- MgNiSb2F16 (P-1): r²SCAN+rVV10 ρ_calc 4.00 g/cm³, decomposition energy ΔE_d (compound minus competing phases) 25 meV/atom, cohesive energy 3.80 eV per atom
- Si(BO₃)Cl (Cc): r²SCAN+rVV10 ρ_calc 2.09 g/cm³, decomposition energy ΔE_d (compound minus competing phases) 35 meV/atom, cohesive energy 6.00 eV per atom
- KNdTe2 (R-3m): r²SCAN+rVV10 ρ_calc 4.92 g/cm³, decomposition energy ΔE_d (compound minus competing phases) -135 meV/atom
- TiIrPt₂ (P4/nmm): r2SCAN ρ_calc 17.58 g/cm³, decomposition energy ΔE_d (compound minus competing phases) 132 meV/atom, cohesive energy 6.54 eV per atom, DOS at E_F 0.97 per eV per atom
- RhTaO4 (I41md): r²SCAN+rVV10 ρ_calc 8.64 g/cm³, cohesive energy 6.49 eV per atom
- MnP-type MoAs (Pnma): r2SCAN ρ_calc 8.72 g/cm³, decomposition energy ΔE_d (compound minus competing phases) 44 meV/atom, cohesive energy 4.52 eV per atom, DOS at E_F 0.51 per eV per atom
- YTiSi (P4/nmm): r2SCAN ρ_calc 4.41 g/cm³, cohesive energy 5.23 eV per atom, DOS at E_F 0.40 per eV per atom
- fergusonite YNbO₄ (C2/c): r2SCAN ρ_calc 5.53 g/cm³, decomposition energy ΔE_d (compound minus competing phases) -113 meV/atom, cohesive energy 7.12 eV per atom; vs experiment: density 5.57 g/cm³ (β-fergusonite, calculated from cell)
- LaPdCu₄ (Cmmm): r2SCAN ρ_calc 8.68 g/cm³, decomposition energy ΔE_d (compound minus competing phases) -12 meV/atom, cohesive energy 4.25 eV per atom, DOS at E_F 0.48 per eV per atom
- CsCu₃S₂ (P-3m1): r²SCAN+rVV10 ρ_calc 4.10 g/cm³, decomposition energy ΔE_d (compound minus competing phases) 14 meV/atom, cohesive energy 3.80 eV per atom
- MoB₂P₄ (P6₃mc): r2SCAN ρ_calc 4.22 g/cm³, cohesive energy 4.99 eV per atom
- CsFe(CN)₃ (Fm-3m): r²SCAN+rVV10 ρ_calc 3.25 g/cm³, cohesive energy 5.60 eV per atom
- Li₃Pd₂H₂ (I4/mmm): r2SCAN ρ_calc 5.34 g/cm³, decomposition energy ΔE_d (compound minus competing phases) 43 meV/atom, cohesive energy 2.92 eV per atom, DOS at E_F 0.21 per eV per atom
- Rb₂Rh₃Pb₅ (R-3m): PBE ρ_calc 8.24 g/cm³, cohesive energy 3.46 eV per atom, DOS at E_F 0.55 per eV per atom
- VNi₆Al (Fm-3m): r2SCAN ρ_calc 8.21 g/cm³, decomposition energy ΔE_d (compound minus competing phases) 32 meV/atom, cohesive energy 4.84 eV per atom, DOS at E_F 0.39 per eV per atom
- Rb₂Cu₉S₆ (P2): r2SCAN ρ_calc 4.71 g/cm³, decomposition energy ΔE_d (compound minus competing phases) 27 meV/atom, cohesive energy 3.67 eV per atom, DOS at E_F 0.31 per eV per atom